Calculated properties

formula & symmetry & system & functional & remark & E$_{form}$ [eV] \\
\hline
Al3NP2 & P3m1 & neutral P vacancy (site 1 of 4), 48-atom cell, from the pure elements & vdW-DF-C09 & doubtful: it includes the strain energy of another functional's geometry & 2.65 \\
Zn3Ga3Al & R-3 & neutral Al vacancy, 28-atom cell, from the pure elements & r²SCAN & doubtful & 0.34 \\
Ag6 Au5 Sn1 & No. 71 & neutral vacancy on the gold sublattice (site 2 of 3), 36-site supercell, all Δμ = 0 relative to the elemental phases & PET-OMat-S (machine-learned potential) & - & 0.79 \\
Rh2 Te1 & No. 157 & neutral tellurium-on-rhodium antisite defect (4-fold site), Rh-rich limit, 27-atom supercell & PBEsol & doubtful: a label or description may not fit the structure that was computed & 2.10 \\
AlBAs2 & P1 & neutral As vacancy (site 1 of 6), 24-atom cell, from the pure elements & LDA & doubtful: it includes the strain energy of another functional's geometry & 2.96 \\
S1 Se7 Ta2 W2 & No. 156 & neutral vacancy on the tantalum sublattice (site 2 of 2), 48-site supercell, all Δμ = 0 relative to the elemental phases & optB88-vdW & doubtful: it includes the strain energy of another functional's geometry & 3.42 \\
C1 Hf6 N2 & No. 162 & neutral carbon self-interstitial, 27-site supercell, all Δμ = 0 relative to the elemental phases & r2SCAN+SOC & - & -2.03 \\
Sn4S6SeTe & R3m & neutral Te interstitial, 24-atom cell, from the pure elements & HSE06 & doubtful: it includes the strain energy of another functional's geometry & 2.20 \\
Cl1 H3 K4 & No. 65 & neutral vacancy on the hydrogen sublattice (site 1 of 2), 48-site supercell, all Δμ = 0 relative to the elemental phases & r2SCAN+rVV10 & - & 1.16 \\
Sn1 Ta1 Ti2 & No. 131 & neutral titanium-on-tantalum antisite defect, 32-site supercell, all Δμ = 0 relative to the elemental phases & r²SCAN & - & -0.50 \\
Al1 C1 Cr1 Hf1 & No. 187 & neutral aluminum self-interstitial, 32-site supercell, all Δμ = 0 relative to the elemental phases & r²SCAN & - & 0.81 \\
Fe15 Pd1 & No. 221 & neutral vacancy on the iron sublattice (site 4 of 4), Fe-rich limit, 32-atom supercell & PBEsol & - & 2.18 \\
NbVW & Imma & neutral W vacancy, 36-atom cell, from the pure elements & HSE06 & doubtful: it includes the strain energy of another functional's geometry & 4.21 \\
Au1 Pt1 Ti1 & No. 107 & neutral titanium-on-gold antisite defect, 27-site supercell, all Δμ = 0 relative to the elemental phases & HSE06 & doubtful: it includes the strain energy of another functional's geometry & 1.32 \\
Se3 Si1 Tl2 & No. 2 & neutral vacancy on the selenium sublattice (site 1 of 3), 36-site supercell, all Δμ = 0 relative to the elemental phases & MACE-MPA-0 (machine-learned potential) & - & 1.85 \\
Cu4 Hf3 Si4 & No. 12 & neutral interstitial hydrogen atom, 33-site supercell, all Δμ = 0 relative to the elemental phases & r²SCAN & - & 0.68 \\